Calculated properties

| compound | symmetry | case | functional | remark | result |
|---|---|---|---|---|---|
| Co | P63/mmc, hexagonal | suspended (11-20)-oriented film, 1.1 nm in thickness,, thickness of 9 atomic planes | GGA-PBEsol | this method missed its lab check on elements' work functions | WF 4.54 eV |
| aqueous-phase Ga–N bond scission by HF + H3O⁺ in the GaN model cluster Ga(OH)F(H2O)-NHGa(OH)2(H2O) | - | extra explicit H2O: 3, etchant: 1 mol/L, preassociated, pathway: metal binds incoming ligand first | PBE0-D3(BJ)/SMD//B3LYP-D4 | this method missed its lab check; includes the metal's uptake of water; the metal may hold too few waters; forms with a further bridge, which can be much lower, were left out | ΔG of the reactant complex vs. separated reactants (25 °C) -38.1 kJ/mol; G(intermediate) − G(separated reactants) at 25 °C (bond intact, new non-aqua ligand on the metal) -53.9 kJ/mol; relative Gibbs energy of TS2 (Ga-N cleavage and H transfer, 25 °C, separated reactants = 0) 28.6 kJ/mol; ΔGPC relative to isolated reactants (T = 25 °C) -76.1 kJ/mol |
| Ga-substituted Zn0.67Mg0.33O in the rocksalt structure (cation-site occupancy: 8.33% Ga, 4.17% compensating vacancies) | - | stress-free, Zn26Mg16Ga4O48 SQS supercell, one configuration | GGA-PBEsol | the same calculation in r2SCAN+rVV10 missed its lab check | ΔE vs. wurtzite (B4) 18.4 meV per formula unit |
| CF3C(O)CC(CF3)O/Ir(100) adsorption system | - | - | r2SCAN+rVV10//rev-vdW-DF2 | the same calculation in rev-vdW-DF2 missed its lab check | formation energy ΔEf with respect to gaseous H2O, CH4, HF and H2 8.51 eV |
| a-GeSe | - | reaction Ge-Ge + H2 → Ge-H + H-Ge of one molecule with one Ge-Ge bond, local geometry of one site picked for a low-lying saddle point: 2.65 Å bond from the attacked Ge (bound to 2 Se, 2 Ge) to the leaving Ge (bound to 2 Se, 2 Ge, angles to the bond 92°, 114° and 116°) | PBE0-D3(BJ) on r2SCAN+rVV10 geometries | not checked against measurements; a learned potential made the glass | energy of the molecular precursor state relative to the gas-phase molecule plus the empty glass 0.13 eV |
| GaN | P63mc | Li on Ga's site at the threading edge (a-type) dislocation, Burgers vector 1/3⟨11-20⟩, line along [0001], glide plane (1-100), core structure: 8 ring, one defect per 10.4 Å of line | r²SCAN | this method missed its lab check in Si; the clean core has a lower form, which was corrected for | Eb to the dislocation (Eb > 0 attractive), EF − E_VBM = 0.5 eV 2.22 eV; Eb to the dislocation (Eb > 0 attractive), EF − E_VBM = 2.03 eV 1.49 eV |
| amorphous InGaZnO4 | - | Zn atom (bonded to 4 O; 2.84 Å from the defect) at an O vacancy holding one H (charge -1; as H on metal; the missing O was bonded to 1 In, 1 Ga and 1 Zn; nearest metals Zn at 1.7 Å, In at 1.9 Å, Ga at 2.3 Å, Ga at 2.6 Å and Ga at 3.1 Å) | HSE06 on r2SCAN geometries | such values missed their lab check; a learned potential made the glass; it may ionize in a larger cell; metals trap two of the electrons, and in HSE06 such forms are almost never as stable as charge +1 | ⁶⁷Zn quadrupolar coupling constant C_Q 10.0 MHz |
| HfZrO4 | Pc | Co on Hf's site, polar orthorhombic phase, Hf and Zr in alternate (001) planes, charge +1, spin 1, about C1 symmetry, nucleus: O with 1 Co at 1.88 Å, 1 Hf at 2.14 Å and 2 Zr at 2.15 to 2.30 Å, 1.88 Å from the atom with the most spin | DD-PBE0 on HSE06 geometries | a lower, rearranged state exists; the ground state is unsure | isotropic hyperfine interaction with the oxygen-17 nucleus 1.80 MHz; ¹⁷O anisotropic hfi parameter (A∥ − a)/2 4.05 MHz; ¹⁷O nuclear quadrupole coupling e²Qq/h -5.45 MHz; net unpaired spin inside the atomic Voronoi polyhedron -0.056 electrons |
| the aqueous cleavage of the Sn-O bond of Sn(OH)2F-OSn(OH)3 (a cluster model of SnO2) by H2O2 (keeping its O-O bond) | - | 3 further explicit waters, etchant at 1 mol/L, a path on which the metal first binds the new group | B3LYP-D4/C-PCM | this method missed its lab check; the metal has fewer neighbors than in many solids, so may react far more easily than its film; the metal may hold too few waters; ωB97M-V's barriers on metals are below measured ones; forms with a further bridge, which can be much lower, were left out | increase in Gibbs energy at 25 °C across the pair of points setting the barrier in ωB97M-V 44.1 kJ/mol |
| metathesis reaction TiHBr3 + SiH4 → TiH2Br2 + SiH3Br in the gas phase | - | - | CCSD(T)//ωB97X-D3(BJ) | not checked against measurements; the saddle lies below the separated products; its basis overbinds saddles with such heavy atoms, so the barrier is probably too low | enthalpy barrier at 298 K with respect to the free reactants on the singlet potential energy surface 92.7 kJ/mol |
| β-Si3N4(10-10) with 4.5 NH2 and 4.5 NH per nm² | - | gain peak (mostly the antisymmetric N-H stretch of hydrogen-bonded NH2 bonded to Si) in the infrared difference spectrum (after less before, reacting groups only, field normal to the surface, 20 cm-1 line width) of the step N-H* + SiMe3(NMe2) → N-SiMe3* + HNMe2, 1.3 nm² cell | r2SCAN+rVV10 | such values missed their lab check in r2SCAN+rVV10; the product may have lower forms | harmonic frequency 3553 cm^-1 |
| monoclinic HfO2 | P21/c, monoclinic | C-Si pair (C(O)–Si(Hf)), 4-fold Hf-coordinated O site, mean distance 2.20 Å, total magnetic moment 1 μB for q = -1 and 0 μB for q = -2 | HISS | one charge is never the lowest (negative U); such values missed their lab check | structural relaxation energy of the q = -1 state from the atomic positions of the q = -2 state 1.15 eV; Huang–Rhys factor in charge state -1, starting from the geometry of charge state -2 30; effective phonon energy at charge -1, -1/-2 configuration coordinate 32 meV; structural relaxation energy of the q = -2 state from the atomic positions of the q = -1 state 1.15 eV; Huang–Rhys factor in charge state -2, starting from the geometry of charge state -1 29; effective phonon energy at charge -2, -1/-2 configuration coordinate 33 meV |
| Al(C2H5)3 adsorbate on Al/Sc-terminated Al3Sc(111) with a preadsorbed Me-amd density of 2.5 nm⁻² | - | 2.03 nm² cell, Me-amd: N,N'-dimethylacetamidinate | RPBE//rev-vdW-DF2 | the same calculation in rev-vdW-DF2 missed its lab check on clean surfaces; the layer rearranges into a higher form than its reference, and a lower one may exist | adsorption energy E_ads (negative = bound) 1.01 eV |
| bare α-quartz SiO2(0001) closed by siloxane bridges | - | etch step (*O)2SiF2 + HF(g) → (*O)SiF3 + *OH (HF breaking the Si-O back bond; once the site has reacted with 2 HF), 1.44 nm² slab model | r2SCAN+rVV10 | - | Si-F distance at the transition state (a bond that the reaction forms) 1.87 Å; O-H distance at the transition state (a bond that the reaction forms) 1.23 Å; scissile F–H bond length in the transition structure 1.14 Å; scissile Si–O bond length in the transition structure 1.81 Å; lower bound on the imaginary frequency of the transition state 651 cm^-1 |
| thermal ALD of CuAl2 on Al-terminated θ-CuAl2(001) from Cu(hfac)(vtms), then Al(C2H5)3 | - | doses: 10 Pa for 2 s then 100 Pa for 10 s, with 5 s purges, hfac: hexafluoroacetylacetonate, vtms: vinyltrimethylsilane, SiC5H12 | a mean-field microkinetic model on optB88-vdW//rev-vdW-DF2 (worse than guessing on published processes) | this model missed its lab check; the model has no sink for the precursor's carbon, so any that stays limits growth; saturation is unsure, as dense layers rebuild the surface; no growth of CuAl2, with solid C favoured; that may be false, as this functional puts deposition too far uphill; the co-reactant alone keeps depositing its own metal | net growth per cycle (GPC) of Cu at 400 °C 0.0056 atoms/nm² |
| SiH2Cl2* → SiH2Cl* + Cl* step on Si-terminated t-WSi2(112) at a CH3 precoverage of 4.8 nm⁻² | - | lateral cell area: 1.24 nm² | harmonic transition-state theory on RPBE//rev-vdW-DF2 | the barrier may be too high, as the path starts above the reactants' lowest state; the layer rearranges into a higher form than its reference, and a lower one may exist; the reactant is unbound in this method, so this means little | lg(k_fwd/s⁻¹) at 200 °C -13.7; lg(k_fwd/s⁻¹) at 300 °C -9.2; lg(k_fwd/s⁻¹) at 400 °C -6.1 |
| thermal ALD of Ru on Ru(0001) using Ru(dmbd)(CO)3 and HCOOH | - | doses: 10 Pa for 2 s then 100 Pa for 10 s, with 5 s purges, dmbd: 2,3-dimethylbutadiene | a mean-field microkinetic model on r2SCAN+rVV10//rev-vdW-DF2 (worse than guessing on published processes) | this model missed its lab check; the model has no sink for the precursor's carbon, so any that stays limits growth; self-limited growth, with solid C favoured | net growth per cycle (GPC) of Ru at 300 °C 0.43 atoms/nm² |
| vacancy-compensated Na-doped Pca2₁ ZrO2, Na on 6.25% of cation sites and vacancies on 4.69% of O sites | - | stress-free, Zr30Na2O61 SQS supercell, one configuration | r2SCAN+rVV10 | not checked against measurements | VRH bulk modulus 193 GPa; polycrystalline shear modulus in the Hill approximation 88 GPa |
| amorphous indium zinc oxide with an atomic In:Zn ratio of 1:1 | - | Zn atom (bonded to 4 O; 3.91 Å from the defect) at interstitial H (charge -1; as H on metal; nearest metals Zn at 1.6 Å, In at 2.0 Å, In at 2.7 Å, Zn at 2.7 Å and Zn at 2.8 Å) | r²SCAN | such values missed their lab check; a learned potential made the glass; usually not the lowest form at this charge; includes a lasting rearrangement of the glass | ⁶⁷Zn quadrupolar coupling constant C_Q -21.6 MHz; quadrupolar asymmetry parameter ηQ 0.63 |
| a shorted capacitor of tetragonal (P4mm) PbTiO3 (001) between Cu(001) electrodes | - | 17 cation planes thick, ending in TiO2, fcc Cu strained to fit the film, abrupt single-domain model, at the interface that the polarization points toward | r2SCAN+rVV10 | not checked against measurements; the electrode is strained by up to 8.7% | d(outermost film cations–first electrode plane) 1.99 Å; buckling Δz of the first electrode plane 0.00 Å; net charge of the nearer electrode half by Bader partitioning, normalised to interface area 0.84 e/nm²; average Bader charge of the film's outermost O atoms -1.24 e; largest outward offset of the film's O from its terminal cation layer -0.04 Å |
| N on Si's site with added H near the interface of Si3N4 on Si(001) | - | 4.3 Å into the Si from interface 1 | HSE | one site in one model; the passivant doesn't stay bonded at the defect; not checked against measurements | passivation reaction energy referenced to molecular H2 (EF at Si mid-gap, negative = exothermic) -0.15 eV |
| wurtzite AlN with Si on 6.25% of the cation sites and compensating vacancies on 2.08% of the cation sites | - | (0001) film at +1% biaxial strain, one quasi-random Al44Si3N48 cell, uniform polarization reversal through the layered hexagonal structure | r2SCAN+rVV10 | this method missed its lab check; real films switch at far lower fields | intrinsic coercive field for forward switching, from the steepest slope of the energy path 33.2 MV/cm; Ec,int from the path's maximum slope, backward direction 33.2 MV/cm |
| clean C54-TiSi2(001) slab | - | surface Ti atom (bonded to 7 Si, and to O of the adsorbate; level with the adsorbate-free surface's top heavy atom; one of 2 alike) beside intact adsorbed Mo(CO)6, coverage = 0.64/nm2 | PBEsol ΔSCF on r2SCAN+rVV10 geometries | its lab check passed, but had no case like this; the thin slab distorts; the surface is metastable, as it has a lower form; at best metastable, as a reacted form is lower | Ti 2p3/2 binding energy shift relative to the substrate peak 0.62 eV |
| Cu | Fm-3m | Zn-Cl pair (Zn on Cu's site and Cl on Cu's site), 108-site supercell, 5.13 Å apart, on lattice sites 5.05 Å apart, sharing 1 host neighbour | r²SCAN | this method missed its lab check on indium's pairs in Cu and Ag | binding energy Eb (positive values indicate an attractive interaction) 0.007 eV |
| near-interface Si dangling bond backed by three Si, HfSiO4 on Si(001) | - | 0.6 Å into the Si from interface 1, the upper (001) face of Si against HfSiO4, total charge +1, reaction: Si-H + H on an anion → bare Si + H2 | r2SCAN + harmonic transition-state theory | one path at one site in one model; the H2 is bound to the site; only H's modes are counted, with one too many at the saddle; no tunnelling; the same calculation in HSE06 missed its lab check | reverse H/D kinetic isotope effect at 125 °C 1.3; reverse H/D kinetic isotope effect at 400 °C 1.2 |
| bare Si0.5Ge0.5(100) surface, buckled-dimer p(2×2) phase | - | etch step (*Ge)2(*SiF)GeF → (*Ge)2GeF2 + *Si (F moving from its neighbour; once the site has reacted with 1 F2), 1.22 nm² slab model | HSE06-D3(BJ)//r2SCAN+rVV10 | r2SCAN+rVV10 missed its lab check on barriers; one random arrangement of the alloy | forward barrier height ΔE‡ 2.52 eV; reverse activation energy 0.08 eV |
| wurtzite GaN with Sr on 4.17% of the cation sites and Zr on 4.17% of the cation sites | - | stress-free, one quasi-random Ga44Sr2Zr2N48 cell, lowest unconstrained path found for polarization reversal in 48 formula units | r2SCAN+rVV10 | not checked against measurements | switching barrier Eb 103.0 meV per formula unit |
| rutile TiO2 | - | substitutional Re on the Ti site (Re(Ti)) | r²SCAN | - | dNN(Re–O) at q = +1 1.94 Å; Re displacement from the ideal lattice site, charge state +1 0.00 Å; dNN(Re–O) at q = 0 2.00 Å; Re displacement from the ideal lattice site, charge state 0 0.00 Å; dNN(Re–O) at q = -1 1.99 Å; Re displacement from the ideal lattice site, charge state -1 0.01 Å |
| amorphous indium gallium oxide with an atomic In:Ga ratio of 1:2 | - | O atom (of a hydroxyl; neighbours In at 2.14 Å (which has 5 O), In at 2.30 Å (5 O), Ga at 2.34 Å (6 O); H at 0.998 Å; 1.0 Å from the defect) at interstitial H (charge -1; as a hydroxyl; nearest metals In at 2.5 Å, In at 2.5 Å, In at 2.5 Å, Ga at 2.9 Å and Ga at 3.1 Å) | r2SCAN ΔSCF | a learned potential made the glass; metals trap two of the electrons, and in HSE06 such forms are almost never as stable as charge +1; includes a lasting rearrangement of the glass; without the cell's charged background, about 0.2 eV higher per unit of positive charge | O 1s core-level binding energy shift relative to the O average in the defect-free film 0.76 eV |
| MgO | Fm-3m | B on Mg's site next to Ti on Mg's site, charge +3, Cs symmetry, atom: the defect's B, with 3 O and 3 Mg as neighbours | r²SCAN | - | on-site IFC along the stiffest principal axis (rest of the lattice fixed) 42.0 eV/Å²; on-site IFC (intermediate axis, other atoms fixed) 40.9 eV/Å²; on-site force constant along the softest direction (all other atoms fixed) 17.7 eV/Å² |
| lone Pb ad-atom directly on TaC(100), with no layer in between | - | - | transition-state theory on rev-vdW-DF2 with r2SCAN+rVV10's prefactor | the same calculation in r2SCAN+rVV10 missed its lab check on barriers | hopping rate per path in the easiest direction at 25 °C 8400 s⁻¹; hopping rate per path in the easiest direction at 100 °C 340000 s⁻¹; hopping rate per path in the easiest direction at 250 °C 2.3e+07 s⁻¹; hopping rate per path in the easiest direction at 400 °C 2.3e+08 s⁻¹ |
| β-Ga2O3 | C2/m, monoclinic | C-vacancy pair (C(O)–Va(O)), O sites: CN = 4 to Ga, d_avg = 2.01 Å, and CN = 3 to Ga, d_avg = 1.87 Å, M = 1 μB (q = +3), 0 μB (q = +2) | r²SCAN | one charge is never the lowest (negative U); the pair isn't bound at some charges; such values missed their lab check | effective phonon energy at charge +3, +3/+2 configuration coordinate 33 meV; structural relaxation energy of the q = +2 state from the atomic positions of the q = +3 state 1.18 eV; Huang–Rhys factor in charge state +2, starting from the geometry of charge state +3 28; effective phonon energy at charge +2, +3/+2 configuration coordinate 37 meV; photoluminescence linewidth at 0 K for recombination of a conduction-band electron with the defect in charge state +3 0.55 eV |